First-principles data

| Compound | Symmetry | Method | Remark | Formation energy referenced to the Pmmm phases of Sr2IrPtN2 and Sr2IrPtC2 [meV/atom] |
|---|---|---|---|---|
| CIr2N3Pt2Sr4 | #69 | MACE-MPA-0 (machine-learned potential) | doubtful: the cell and its end members may not have kept one structure | -35.75 |